Relaxed structures from a DFT study of these cases:
- solid Tb(C5Me5)2(allyl); molecular crystal
- gaseous Tb(C5Me5)2(allyl)

They can include metastable forms, forms that only their symmetry keeps from distorting, and reference structures, such as a clean host or a free molecule. Many lattices were held, and may come from another functional.

The crystal (TbC23H35), relaxed in rev-vdW-DF2 with the lattice free:
{"group": "I-4", "cell": {"a": 22.502, "c": 8.361}, "sites": [["C", "8g", 0.0056, 0.6002, 0.3913], ["C", "8g", 0.022, 0.097, 0.345], ["C", "8g", 0.0224, 0.8415, 0.67], ["C", "8g", 0.032, 0.6348, 0.0226], ["C", "8g", 0.0329, 0.2305, 0.1195], ["C", "8g", 0.0361, 0.872, 0.3702], ["C", "8g", 0.0531, 0.2575, 0.4042], ["C", "8g", 0.0535, 0.2687, 0.2396], ["C", "8g", 0.0564, 0.6365, 0.3289], ["C", "8g", 0.0565, 0.8464, 0.5161], ["C", "8g", 0.0683, 0.6517, 0.1662], ["C", "8g", 0.0837, 0.8961, 0.0928], ["C", "8g", 0.0841, 0.8707, 0.2587], ["C", "8g", 0.1055, 0.6562, 0.4234], ["C", "8g", 0.1128, 0.6453, 0.5996], ["C", "8g", 0.1178, 0.8313, 0.497], ["C", "8g", 0.1247, 0.6809, 0.1607], ["C", "8g", 0.135, 0.8465, 0.3373], ["C", "8g", 0.1484, 0.6826, 0.3193], ["C", "8g", 0.1526, 0.1965, 0.7325], ["C", "8g", 0.154, 0.7027, 0.0105], ["C", "8g", 0.1576, 0.8127, 0.6322], ["C", "8g", 0.2001, 0.2898, 0.1334], ["H", "8g", 0.006, 0.3872, 0.515], ["H", "8g", 0.013, 0.3798, 0.0566], ["H", "8g", 0.017, 0.5523, 0.3936], ["H", "8g", 0.0199, 0.0508, 0.3902], ["H", "8g", 0.0242, 0.7964, 0.7226], ["H", "8g", 0.0247, 0.1468, 0.6535], ["H", "8g", 0.0271, 0.6719, 0.9372], ["H", "8g", 0.0333, 0.2454, 0.9951], ["H", "8g", 0.0337, 0.0939, 0.2173], ["H", "8g", 0.0341, 0.1823, 0.1373], ["H", "8g", 0.035, 0.3954, 0.3186], ["H", "8g", 0.0396, 0.8925, 0.0361], ["H", "8g", 0.0407, 0.8719, 0.7615], ["H", "8g", 0.0528, 0.5977, 0.9564], ["H", "8g", 0.0562, 0.0956, 0.9067], ["H", "8g", 0.0565, 0.2119, 0.4489], ["H", "8g", 0.0593, 0.1184, 0.4081], ["H", "8g", 0.062, 0.3149, 0.2038], ["H", "8g", 0.0677, 0.2923, 0.4867], ["H", "8g", 0.0747, 0.6616, 0.6706], ["H", "8g", 0.0973, 0.3832, 0.8734], ["H", "8g", 0.1063, 0.2113, 0.7537], ["H", "8g", 0.116, 0.8737, 0.014], ["H", "8g", 0.123, 0.7277, 0.9334], ["H", "8g", 0.1459, 0.7691, 0.684], ["H", "8g", 0.1531, 0.6669, 0.6462], ["H", "8g", 0.1547, 0.1554, 0.2689], ["H", "8g", 0.1605, 0.2608, 0.1286], ["H", "8g", 0.1654, 0.329, 0.5626], ["H", "8g", 0.1731, 0.2291, 0.652], ["H", "8g", 0.1753, 0.1994, 0.8492], ["H", "8g", 0.1891, 0.2043, 0.4055], ["H", "8g", 0.192, 0.732, 0.0363], ["H", "8g", 0.2115, 0.721, 0.4854], ["H", "8g", 0.2302, 0.7312, 0.2811], ["Tb", "8g", 0.0569, 0.7561, 0.3145]]}

A free molecule (23 C, 35 H and 1 Tb atoms), relaxed in rev-vdW-DF2:
59
pbc="F F F"
H -3.614 -1.213 -2.163
H -1.916 -1.6 -2.469
H -2.511 0.053 -2.727
H -1.784 -3.288 -0.652
H -3.377 -3.217 0.118
H -1.93 -3.476 1.108
H -3.56 2.488 -0.443
H -2.527 2.048 -1.814
H -1.849 2.935 -0.433
H -1.55 -2.238 3.136
H -3.234 -1.7 3.22
H -1.942 -0.646 3.813
H -1.659 1.508 3.312
H -1.638 2.684 1.982
H -3.182 2.09 2.612
H -0.646 0.893 -3.386
H 0.698 1.96 -3.818
H -0.489 2.486 -2.614
H 0.375 3.545 -0.857
H 2.125 3.827 -0.872
H 1.33 3.324 0.626
H 1.225 -2.366 -2.523
H 1.996 -1.369 -3.765
H 0.258 -1.202 -3.457
H 3.134 2.018 1.502
H 4.406 1.868 0.276
H 4.009 0.486 1.311
H 4.32 -1.405 -1.545
H 3.986 -1.506 0.192
H 3.034 -2.472 -0.953
H 0.047 -2.61 1.853
H 1.633 -3.108 1.045
H 1.761 0.646 3.157
H 0.13 -0.226 3.205
H 2.796 -1.199 1.979
C -2.585 -0.821 -2.067
C -2.318 -2.922 0.241
C -2.551 2.134 -0.72
C -2.204 -1.359 3.017
C -2.148 1.785 2.366
C 0.074 1.614 -2.973
C 1.333 3.171 -0.467
C 1.231 -1.356 -2.967
C 3.57 1.331 0.76
C 3.509 -1.491 -0.799
C 1.052 -2.323 1.532
C 1.125 -0.148 2.76
C 1.718 -1.268 2.166
C -2.281 -0.476 -0.637
C -2.187 -1.437 0.415
C -2.252 0.826 -0.046
C -2.116 -0.735 1.655
C -2.13 0.662 1.368
C 0.944 1.018 -1.907
C 1.566 1.733 -0.838
C 1.519 -0.29 -1.949
C 2.562 0.888 -0.258
C 2.533 -0.362 -0.945
Tb 0.183 -0.189 0.334

A free molecule (23 C, 35 H and 1 Tb atoms), relaxed in rev-vdW-DF2:
59
pbc="F F F"
H -1.768 4.437 -0.477
H -1.571 3.255 -1.784
H -0.159 4.122 -1.146
H -3.108 1.47 -1.309
H -3.93 2.15 0.102
H -3.648 0.402 0.007
H 1.039 4.228 1.998
H 1.568 3.916 0.337
H 2.192 2.923 1.668
H -2.946 -0.676 1.89
H -2.943 0.566 3.15
H -1.689 -0.683 3.145
H 0.34 0.077 3.652
H 1.719 1.006 3.024
H 0.511 1.796 4.047
H -1.1 -2.667 2.353
H 0.521 -2.071 2.768
H 0.303 -3.742 2.229
H -2.626 -2.505 0.79
H -2.56 -3.491 -0.681
H -2.923 -1.764 -0.796
H 3.571 -1.787 0.182
H 3.061 -3.349 0.852
H 2.714 -1.854 1.734
H -0.185 -1.66 -3.776
H -1.774 -1.519 -2.995
H -1.075 -3.117 -3.302
H 2.359 -3.108 -2.914
H 2.153 -1.386 -3.269
H 3.311 -1.906 -2.03
H 0.872 0.242 -3.072
H -0.006 1.867 -3.154
H 3.244 1.686 -0.33
H 2.945 0.128 -1.283
H 1.551 2.87 -1.591
C -1.106 3.64 -0.863
C -3.199 1.383 -0.213
C 1.292 3.425 1.282
C -2.288 -0.034 2.492
C 0.637 1.052 3.24
C -0.042 -2.705 2.063
C -2.303 -2.502 -0.26
C 2.758 -2.293 0.724
C -0.828 -2.085 -2.991
C 2.314 -2.107 -2.45
C 0.697 1.223 -2.622
C 2.585 1.117 -0.988
C 1.669 1.8 -1.796
C -0.915 2.568 0.167
C -1.88 1.563 0.482
C 0.143 2.475 1.12
C -1.439 0.873 1.652
C -0.171 1.415 2.026
C 0.162 -2.309 0.629
C -0.832 -2.234 -0.396
C 1.443 -2.182 0.008
C -0.161 -2.071 -1.646
C 1.244 -2.061 -1.4
Tb 0.255 0.195 -0.278
